{"compound": "Ru3Mo2Ti", "space_group": "No. 187", "method": "SevenNet-0 (machine-learned potential)", "enthalpy of formation [eV atom⁻¹]": -0.1}